Relaxed structures from a DFT study of P substituting for Si at the coincidence interface of tetragonal MoSi2(110) with Ta-terminated WC-type TaN(0001)

They can include metastable forms and reference structures, such as a clean host or a free molecule. Learned potentials proposed many of the starting structures, and made any amorphous part.

A periodic cell (Mo24N27PSi47Ta36), relaxed in r2SCAN with the first 30 atoms held:
135
Lattice="9.0347 0 0 4.4959 7.8367 0 -0.1181 0.2051 24.6637" pbc="T T T"
Si 6.396 1.415 0.064
Si 6.456 6.654 0.063
N 3.025 5.264 20.648
N 9.002 5.301 20.585
N 1.533 2.676 20.651
N 4.552 2.669 20.668
N 7.564 2.652 20.658
N 6.036 5.262 20.691
N 4.522 7.891 20.704
N 7.547 7.896 20.689
N 10.575 7.888 20.663
Ta 10.449 4.485 22.004
Ta 9.118 1.787 22.111
Ta 3.07 1.867 22.112
Ta 4.491 4.326 22.139
Ta 7.537 4.374 22.051
Ta 9.072 7.039 22.062
Ta 12.073 6.965 22.113
Ta 6.097 1.79 22.206
Ta 6.049 6.993 22.217
Si 8.618 5.545 24.273
Si 1.763 1.58 24.407
Si 4.114 2.877 24.397
Si 8.509 3.006 24.384
Si 4.082 5.661 24.409
Si 10.723 6.897 24.375
Mo 4.014 0.326 24.519
Mo 8.524 0.362 24.508
Mo 10.94 4.186 24.495
Mo 6.291 4.3 24.497
Si 9.834 3.407 2.026
Si 3.033 4.701 2.05
Si 0.772 0.793 2.07
Si 5.269 0.773 2.139
Mo 3.042 2.088 2.091
Mo 7.565 2.114 2.091
Si 5.295 3.414 2.07
Si 7.554 4.71 2.062
Mo 5.274 6.017 2.106
Mo 9.813 6.005 2.066
Si 7.566 7.333 2.141
Si 12.057 7.324 2.075
Si 1.926 1.463 4.338
Si 4.149 2.748 4.34
Mo 6.423 4.061 4.344
Mo 10.94 4.065 4.348
Si 8.697 5.369 4.333
Si 10.92 6.659 4.329
Mo 4.178 0.136 4.366
Mo 8.689 0.145 4.352
Si 6.447 1.461 4.357
Si 8.681 2.752 4.352
Si 4.166 5.37 4.36
Si 6.397 6.662 4.359
Si 0.784 0.798 6.603
Si 5.285 0.792 6.631
Mo 3.046 2.106 6.623
Mo 7.56 2.105 6.616
Si 5.304 3.414 6.6
Si 9.835 3.407 6.611
Si 3.017 4.704 6.619
Si 7.531 4.704 6.576
Mo 5.294 6.022 6.621
Mo 9.79 6.02 6.624
Si 12.083 7.341 6.598
Si 7.548 7.351 6.617
P 8.725 5.408 8.847
Si 10.948 6.685 8.816
Mo 4.177 0.137 8.887
Mo 8.718 0.151 8.871
Si 1.937 1.478 8.937
Si 6.428 1.464 8.885
Si 8.691 2.726 8.886
Si 4.171 2.77 8.908
Mo 6.437 4.068 8.856
Mo 10.909 4.092 8.865
Si 4.179 5.362 8.891
Si 6.405 6.703 8.893
Si 7.558 4.76 10.927
Si 12.031 7.329 10.904
Mo 7.553 2.062 11.108
Mo 3.047 2.259 11.118
Mo 5.326 5.998 11.119
Mo 9.77 5.996 11.064
Si 5.404 3.403 11.219
Si 9.741 3.415 11.234
Si 2.999 4.825 11.236
Si 0.813 0.73 11.257
Si 5.278 0.706 11.26
Si 7.55 7.409 11.39
Ta 7.516 4.425 13.427
Ta 12.07 7.051 13.422
Ta 6.004 1.832 13.515
Ta 9.07 1.849 13.522
Ta 4.436 4.405 13.489
Ta 10.632 4.397 13.513
Ta 3.043 1.647 13.611
Ta 5.989 7.016 13.583
Ta 9.077 7.023 13.562
N 7.544 2.654 14.929
N 6.018 5.276 14.943
N 9.052 5.275 14.941
N 1.538 2.657 14.974
N 4.518 2.664 14.977
N 3.032 5.285 14.96
N 7.531 7.831 15.037
N 4.515 7.902 14.972
N 10.555 7.907 14.963
Ta 3.032 1.784 16.41
Ta 6.043 1.795 16.382
Ta 9.058 1.794 16.381
Ta 4.532 4.401 16.374
Ta 7.542 4.401 16.352
Ta 10.553 4.404 16.364
Ta 6.028 7.008 16.41
Ta 9.045 7.008 16.393
Ta 12.055 7.023 16.366
N 1.525 2.661 17.813
N 4.545 2.662 17.827
N 7.546 2.661 17.807
N 3.028 5.281 17.8
N 6.034 5.273 17.815
N 9.041 5.27 17.792
N 4.522 7.885 17.823
N 7.528 7.883 17.835
N 10.556 7.892 17.814
Ta 9.063 1.791 19.248
Ta 7.537 4.406 19.22
Ta 10.551 4.408 19.214
Ta 9.04 7.023 19.233
Ta 12.059 7.014 19.245
Ta 3.036 1.792 19.262
Ta 6.055 1.79 19.263
Ta 4.534 4.406 19.254
Ta 6.031 7.017 19.281

A periodic cell (Mo24N27PSi47Ta36), relaxed in r2SCAN with the first 30 atoms held:
135
Lattice="9.0347 0 0 4.4959 7.8367 0 -0.1181 0.2051 24.6637" pbc="T T T"
Si 6.396 1.415 0.064
Si 6.456 6.654 0.063
N 3.025 5.264 20.648
N 9.002 5.301 20.585
N 1.533 2.676 20.651
N 4.552 2.669 20.668
N 7.564 2.652 20.658
N 6.036 5.262 20.691
N 4.522 7.891 20.704
N 7.547 7.896 20.689
N 10.575 7.888 20.663
Ta 10.449 4.485 22.004
Ta 9.118 1.787 22.111
Ta 3.07 1.867 22.112
Ta 4.491 4.326 22.139
Ta 7.537 4.374 22.051
Ta 9.072 7.039 22.062
Ta 12.073 6.965 22.113
Ta 6.097 1.79 22.206
Ta 6.049 6.993 22.217
Si 8.618 5.545 24.273
Si 1.763 1.58 24.407
Si 4.114 2.877 24.397
Si 8.509 3.006 24.384
Si 4.082 5.661 24.409
Si 10.723 6.897 24.375
Mo 4.014 0.326 24.519
Mo 8.524 0.362 24.508
Mo 10.94 4.186 24.495
Mo 6.291 4.3 24.497
Si 9.824 3.411 2.028
Si 0.762 0.797 2.072
Si 5.259 0.777 2.139
Mo 3.032 2.091 2.089
Mo 7.556 2.118 2.092
Si 5.286 3.418 2.071
Si 3.023 4.705 2.052
Si 7.543 4.713 2.064
Mo 5.264 6.02 2.104
Mo 9.803 6.009 2.063
Si 7.556 7.337 2.143
Si 12.047 7.327 2.076
Si 1.907 1.47 4.34
Si 4.131 2.756 4.339
Mo 6.406 4.069 4.348
Mo 10.921 4.07 4.346
Si 8.676 5.375 4.334
Si 10.901 6.666 4.331
Mo 4.158 0.144 4.364
Mo 8.67 0.152 4.351
Si 6.429 1.467 4.359
Si 8.663 2.76 4.356
Si 4.147 5.378 4.361
Si 6.378 6.67 4.362
Si 0.752 0.805 6.604
Si 5.258 0.805 6.632
Mo 3.016 2.114 6.618
Mo 7.531 2.11 6.619
Si 5.275 3.424 6.601
Si 9.805 3.426 6.62
Si 2.994 4.713 6.619
Si 7.507 4.715 6.601
Mo 5.263 6.035 6.621
Mo 9.776 6.037 6.606
Si 12.054 7.35 6.604
Si 7.528 7.353 6.625
Si 8.664 5.401 8.827
Si 10.869 6.673 8.823
Mo 4.134 0.18 8.902
Mo 8.685 0.165 8.894
Si 1.897 1.488 8.892
Si 6.396 1.464 8.885
Si 4.124 2.78 8.916
Si 8.644 2.766 8.888
Mo 6.377 4.07 8.87
Mo 10.903 4.086 8.873
Si 4.136 5.386 8.892
Si 6.389 6.693 8.887
Si 7.51 4.796 10.912
Si 11.949 7.334 10.914
Mo 7.517 2.068 11.106
Mo 2.944 2.247 11.131
Mo 5.279 6.047 11.122
Mo 9.738 6.014 11.1
Si 5.355 3.393 11.215
Si 9.683 3.479 11.212
Si 2.974 4.823 11.236
P 0.769 0.72 11.275
Si 5.219 0.738 11.272
Si 7.542 7.398 11.372
Ta 7.555 4.421 13.417
Ta 12.055 7.01 13.434
Ta 6.065 1.843 13.523
Ta 9.156 1.825 13.473
Ta 4.451 4.391 13.486
Ta 10.644 4.385 13.517
Ta 3.093 1.648 13.618
Ta 6.002 7.011 13.581
Ta 9.092 7.023 13.572
N 7.574 2.648 14.918
N 6.041 5.277 14.936
N 9.07 5.269 14.943
N 1.564 2.648 14.975
N 4.549 2.665 14.982
N 3.041 5.277 14.96
N 7.551 7.828 15.041
N 4.539 7.895 14.96
N 10.576 7.903 14.971
Ta 7.558 4.396 16.348
Ta 3.05 1.781 16.412
Ta 6.061 1.791 16.384
Ta 9.073 1.79 16.369
Ta 4.548 4.4 16.373
Ta 10.568 4.397 16.365
Ta 6.042 7.005 16.408
Ta 9.059 7.005 16.397
Ta 12.07 7.02 16.366
N 1.534 2.657 17.811
N 4.557 2.661 17.828
N 7.559 2.658 17.804
N 3.04 5.278 17.801
N 6.045 5.27 17.814
N 9.052 5.267 17.792
N 4.532 7.884 17.819
N 7.538 7.881 17.836
N 10.567 7.891 17.816
Ta 9.069 1.79 19.245
Ta 7.543 4.404 19.218
Ta 10.556 4.406 19.214
Ta 9.045 7.022 19.233
Ta 12.065 7.013 19.245
Ta 3.041 1.79 19.262
Ta 6.061 1.789 19.263
Ta 4.54 4.405 19.254
Ta 6.037 7.016 19.28

A slab (Mo24N27PSi47Ta36), relaxed in r2SCAN with the first 30 atoms held:
135
Lattice="9.0347 0 0 4.4959 7.8367 0 0 0 35.28" pbc="T T F"
N 6.079 0.051 13.647
N 7.564 2.652 13.641
N 10.568 2.676 13.634
N 3.025 5.264 13.631
N 9.002 5.301 13.569
N 3.051 0.059 13.673
N 9.061 0.054 13.688
N 4.552 2.669 13.652
N 6.036 5.262 13.674
Ta 7.537 4.374 15.035
Ta 10.449 4.485 14.988
Ta 9.072 7.039 15.046
Ta 9.118 1.787 15.095
Ta 3.07 1.867 15.096
Ta 4.491 4.326 15.123
Ta 12.073 6.965 15.097
Ta 6.097 1.79 15.19
Ta 6.049 6.993 15.201
Si 8.618 5.545 17.257
Si 1.763 1.58 17.391
Si 4.114 2.877 17.381
Si 8.509 3.006 17.367
Si 4.082 5.661 17.393
Si 10.723 6.897 17.359
Mo 4.014 0.326 17.503
Mo 8.524 0.362 17.492
Mo 10.94 4.186 17.479
Mo 6.291 4.3 17.481
Si 6.278 1.62 17.712
Si 6.337 6.859 17.71
P 6.077 0.063 4.731
Ta 3.014 1.809 6.515
Ta 6.047 1.839 6.474
Ta 9.083 1.807 6.51
Ta 4.549 4.414 6.523
Ta 7.537 4.415 6.518
Ta 10.561 4.378 6.507
Ta 6.037 7.008 6.525
Ta 9.012 7.002 6.47
Ta 12.097 6.997 6.474
N 6.054 0.054 7.935
N 0.041 0.055 7.983
N 3.029 0.057 7.981
N 1.528 2.663 7.966
N 4.532 2.673 7.983
N 7.559 2.671 7.979
N 3.032 5.267 7.979
N 6.037 5.28 7.985
N 9.047 5.269 7.972
Ta 9.046 7.021 9.345
Ta 3.039 1.793 9.364
Ta 6.049 1.794 9.355
Ta 9.057 1.792 9.361
Ta 4.535 4.407 9.372
Ta 7.545 4.406 9.362
Ta 10.558 4.41 9.351
Ta 6.033 7.021 9.377
Ta 12.058 7.019 9.352
N 0.032 0.051 10.811
N 3.037 0.054 10.808
N 6.056 0.059 10.795
N 1.529 2.661 10.797
N 4.546 2.66 10.812
N 7.547 2.657 10.802
N 3.03 5.28 10.797
N 6.034 5.284 10.814
N 9.048 5.282 10.783
Ta 3.037 1.792 12.238
Ta 6.056 1.791 12.244
Ta 9.066 1.792 12.231
Ta 4.535 4.407 12.242
Ta 7.538 4.409 12.21
Ta 10.551 4.409 12.2
Ta 9.04 7.026 12.209
Ta 12.061 7.015 12.229
Ta 6.034 7.02 12.261
Si 0.653 0.996 19.723
Mo 2.923 2.288 19.722
Mo 7.447 2.316 19.729
Si 5.175 3.614 19.726
Si 9.711 3.608 19.683
Si 2.914 4.904 19.704
Si 7.436 4.913 19.719
Mo 5.152 6.217 19.743
Mo 9.691 6.207 19.696
Si 11.933 7.523 19.731
Si 5.152 0.976 19.792
Si 7.443 7.531 19.795
Mo 4.055 0.333 21.997
Mo 8.566 0.341 21.981
Si 1.797 1.656 21.992
Si 6.324 1.656 22.013
Si 4.033 2.949 21.991
Si 8.561 2.95 22.009
Mo 6.305 4.26 21.981
Mo 10.818 4.26 21.975
Si 4.042 5.567 22.016
Si 8.574 5.565 21.998
Si 6.276 6.862 22.015
Si 10.8 6.857 21.99
Mo 2.922 2.3 24.228
Mo 7.432 2.306 24.241
Mo 5.168 6.208 24.243
Si 0.648 0.984 24.279
Si 5.181 0.991 24.279
Si 5.185 3.611 24.262
Si 9.7 3.61 24.259
Si 2.905 4.908 24.271
Si 7.421 4.906 24.267
Mo 9.689 6.22 24.251
Si 7.427 7.525 24.268
Si 11.947 7.528 24.259
Mo 4.046 0.343 26.485
Mo 8.596 0.354 26.451
Si 1.796 1.649 26.514
Si 4.042 2.949 26.52
Mo 10.818 4.25 26.483
Mo 6.303 4.259 26.496
Si 6.339 1.622 26.578
Si 8.543 2.942 26.55
Si 4.032 5.601 26.577
Si 8.583 5.579 26.551
Si 6.273 6.856 26.552
Si 10.816 6.873 26.589
Mo 2.9 2.288 28.643
Si 0.64 0.979 28.717
Mo 7.413 2.31 28.72
Si 7.414 4.903 28.735
Mo 5.164 6.191 28.72
Mo 9.694 6.223 28.709
Si 5.123 1.008 28.785
Si 5.148 3.59 28.752
Si 9.726 3.597 28.75
Si 2.896 4.853 28.785
Si 7.432 7.558 28.751

A slab (Mo24N27PSi47Ta36), relaxed in r2SCAN with the first 30 atoms held:
135
Lattice="9.0347 0 0 4.4959 7.8367 0 0 0 35.28" pbc="T T F"
N 6.079 0.051 13.647
N 7.564 2.652 13.641
N 10.568 2.676 13.634
N 3.025 5.264 13.631
N 9.002 5.301 13.569
N 3.051 0.059 13.673
N 9.061 0.054 13.688
N 4.552 2.669 13.652
N 6.036 5.262 13.674
Ta 7.537 4.374 15.035
Ta 10.449 4.485 14.988
Ta 9.072 7.039 15.046
Ta 9.118 1.787 15.095
Ta 3.07 1.867 15.096
Ta 4.491 4.326 15.123
Ta 12.073 6.965 15.097
Ta 6.097 1.79 15.19
Ta 6.049 6.993 15.201
Si 8.618 5.545 17.257
Si 1.763 1.58 17.391
Si 4.114 2.877 17.381
Si 8.509 3.006 17.367
Si 4.082 5.661 17.393
Si 10.723 6.897 17.359
Mo 4.014 0.326 17.503
Mo 8.524 0.362 17.492
Mo 10.94 4.186 17.479
Mo 6.291 4.3 17.481
Si 6.278 1.62 17.712
Si 6.337 6.859 17.71
Ta 3.038 1.795 6.508
Ta 6.049 1.796 6.507
Ta 9.061 1.794 6.506
Ta 4.537 4.408 6.508
Ta 7.546 4.408 6.503
Ta 10.56 4.407 6.5
Ta 6.034 7.02 6.509
Ta 9.046 7.021 6.503
Ta 12.059 7.02 6.506
N 0.031 0.053 7.975
N 3.039 0.054 7.974
N 6.055 0.055 7.972
N 1.529 2.664 7.97
N 4.541 2.666 7.975
N 7.552 2.664 7.971
N 3.03 5.279 7.97
N 6.037 5.28 7.974
N 9.05 5.279 7.965
Ta 10.559 4.407 9.349
Ta 3.037 1.795 9.363
Ta 6.049 1.794 9.364
Ta 9.06 1.793 9.361
Ta 4.536 4.407 9.363
Ta 7.545 4.407 9.353
Ta 6.033 7.02 9.369
Ta 9.045 7.021 9.354
Ta 12.058 7.02 9.361
N 0.035 0.051 10.81
N 3.035 0.054 10.807
N 6.056 0.059 10.803
N 1.53 2.661 10.796
N 4.545 2.662 10.811
N 7.548 2.659 10.801
N 3.031 5.279 10.796
N 6.034 5.284 10.806
N 9.046 5.28 10.782
Ta 3.037 1.793 12.238
Ta 6.056 1.791 12.248
Ta 9.066 1.792 12.231
Ta 4.535 4.407 12.24
Ta 7.538 4.409 12.208
Ta 10.551 4.409 12.199
Ta 9.04 7.026 12.212
Ta 12.061 7.015 12.232
Ta 6.034 7.02 12.259
Si 0.653 0.996 19.722
Mo 2.923 2.289 19.729
Mo 7.447 2.316 19.734
Si 5.177 3.615 19.724
Si 9.713 3.608 19.678
Si 2.914 4.904 19.702
Si 7.435 4.913 19.716
Mo 5.153 6.218 19.748
Mo 9.692 6.207 19.704
Si 11.935 7.524 19.727
Si 5.151 0.976 19.79
Si 7.445 7.533 19.792
Mo 4.056 0.336 22.003
Mo 8.568 0.343 21.991
Si 1.802 1.659 21.988
Si 6.326 1.658 22.009
Si 4.034 2.95 21.99
Si 8.563 2.953 22.005
Mo 6.306 4.261 21.99
Mo 10.82 4.26 21.981
Si 4.044 5.568 22.012
Si 8.573 5.565 21.992
Si 6.279 6.862 22.011
Si 10.8 6.857 21.988
Mo 2.922 2.3 24.248
Mo 9.684 6.218 24.248
Si 0.658 0.99 24.255
Si 5.175 0.988 24.267
Mo 7.44 2.301 24.253
Si 5.186 3.613 24.265
Si 9.702 3.613 24.261
Si 2.901 4.905 24.259
Si 7.423 4.907 24.269
Mo 5.167 6.218 24.255
Si 7.43 7.526 24.27
Si 11.95 7.53 24.26
Mo 4.054 0.339 26.494
Mo 8.558 0.332 26.511
Si 1.813 1.659 26.529
Si 6.318 1.659 26.538
Si 4.036 2.946 26.549
Si 8.551 2.941 26.547
Mo 6.306 4.261 26.517
Mo 10.817 4.259 26.493
Si 4.053 5.565 26.537
Si 6.277 6.864 26.549
Si 10.799 6.863 26.525
Si 8.578 5.577 26.56
Si 0.707 1.018 28.74
Mo 2.918 2.299 28.678
Mo 7.45 2.253 28.68
Mo 9.735 6.247 28.684
Mo 5.132 6.252 28.68
Si 5.109 1.014 28.789
Si 5.23 3.638 28.816
Si 9.716 3.647 28.791
Si 2.894 4.839 28.788
Si 7.408 4.899 28.825
Si 7.47 7.524 28.793
P 12.021 7.571 28.778

A slab (Mo24N27PSi47Ta36), relaxed in r2SCAN with the first 30 atoms held:
135
Lattice="9.0347 0 0 4.4959 7.8367 0 0 0 35.28" pbc="T T F"
N 6.079 0.051 13.647
N 7.564 2.652 13.641
N 10.568 2.676 13.634
N 3.025 5.264 13.631
N 9.002 5.301 13.569
N 3.051 0.059 13.673
N 9.061 0.054 13.688
N 4.552 2.669 13.652
N 6.036 5.262 13.674
Ta 7.537 4.374 15.035
Ta 10.449 4.485 14.988
Ta 9.072 7.039 15.046
Ta 9.118 1.787 15.095
Ta 3.07 1.867 15.096
Ta 4.491 4.326 15.123
Ta 12.073 6.965 15.097
Ta 6.097 1.79 15.19
Ta 6.049 6.993 15.201
Si 8.618 5.545 17.257
Si 1.763 1.58 17.391
Si 4.114 2.877 17.381
Si 8.509 3.006 17.367
Si 4.082 5.661 17.393
Si 10.723 6.897 17.359
Mo 4.014 0.326 17.503
Mo 8.524 0.362 17.492
Mo 10.94 4.186 17.479
Mo 6.291 4.3 17.481
Si 6.278 1.62 17.712
Si 6.337 6.859 17.71
Ta 3.038 1.795 6.507
Ta 6.049 1.796 6.507
Ta 9.061 1.794 6.506
Ta 4.537 4.408 6.507
Ta 7.546 4.408 6.502
Ta 10.56 4.407 6.5
Ta 6.034 7.02 6.509
Ta 9.046 7.021 6.503
Ta 12.059 7.02 6.506
N 0.031 0.053 7.975
N 3.039 0.054 7.973
N 6.055 0.055 7.971
N 1.529 2.664 7.97
N 4.541 2.666 7.975
N 7.552 2.664 7.971
N 3.03 5.279 7.97
N 6.037 5.28 7.973
N 9.05 5.279 7.965
Ta 10.559 4.407 9.349
Ta 3.037 1.795 9.363
Ta 6.049 1.794 9.364
Ta 9.06 1.793 9.361
Ta 4.536 4.407 9.363
Ta 7.545 4.407 9.353
Ta 6.033 7.02 9.369
Ta 9.045 7.021 9.354
Ta 12.058 7.02 9.361
N 0.035 0.051 10.81
N 3.035 0.054 10.807
N 6.056 0.059 10.803
N 1.53 2.661 10.796
N 4.545 2.662 10.811
N 7.548 2.659 10.801
N 3.031 5.279 10.796
N 6.034 5.284 10.806
N 9.046 5.28 10.782
Ta 3.037 1.793 12.238
Ta 6.055 1.792 12.248
Ta 9.066 1.792 12.231
Ta 4.535 4.407 12.24
Ta 7.538 4.409 12.208
Ta 10.551 4.409 12.199
Ta 9.04 7.026 12.212
Ta 12.061 7.015 12.232
Ta 6.034 7.02 12.259
Si 0.652 0.995 19.721
Mo 2.922 2.289 19.731
Mo 7.446 2.316 19.737
Si 5.176 3.615 19.722
Si 9.713 3.608 19.677
Si 2.913 4.903 19.701
Si 7.435 4.912 19.714
Mo 5.154 6.217 19.75
Mo 9.693 6.207 19.707
Si 11.935 7.524 19.726
Si 5.151 0.976 19.787
Si 7.445 7.533 19.79
Mo 4.056 0.336 22.002
Mo 8.567 0.34 21.993
Si 1.801 1.658 21.987
Si 6.325 1.657 22.008
Si 4.033 2.948 21.991
Si 8.561 2.951 22.004
Mo 6.303 4.262 21.991
Mo 10.82 4.26 21.986
Si 4.042 5.567 22.01
Si 8.574 5.566 21.99
Si 6.275 6.861 22.01
Si 10.8 6.857 21.987
Si 7.437 7.532 24.242
Si 0.651 0.999 24.253
Si 5.172 0.987 24.275
Mo 2.919 2.296 24.25
Mo 7.434 2.298 24.255
Si 5.184 3.612 24.264
Si 9.703 3.611 24.263
Si 2.898 4.903 24.261
Si 7.428 4.897 24.253
Mo 5.178 6.224 24.276
Mo 9.682 6.219 24.252
Si 11.949 7.528 24.264
Mo 4.034 0.329 26.498
Mo 8.595 0.327 26.495
Si 6.319 1.652 26.546
Si 4.032 2.933 26.547
Si 8.541 2.939 26.547
Mo 6.302 4.286 26.495
Mo 10.813 4.255 26.498
Si 4.013 5.549 26.542
P 6.248 6.843 26.546
Si 10.787 6.867 26.548
Si 1.798 1.676 26.55
Si 8.586 5.556 26.55
Mo 5.188 6.23 28.631
Mo 2.92 2.297 28.685
Mo 7.429 2.295 28.678
Mo 9.682 6.22 28.685
Si 0.63 0.99 28.808
Si 5.154 0.978 28.785
Si 5.204 3.636 28.793
Si 9.721 3.623 28.793
Si 2.882 4.894 28.798
Si 7.409 4.883 28.808
Si 11.981 7.535 28.793
Si 7.473 7.554 28.835
